1. H₆SeSBr₂ (R3m): HSE06+D3 calculated VBM–CBM gap 5.45 eV
2. VPt₇ (I4/mmm): MEAM (force field) cell volume per atom 14.8 Å^3/atom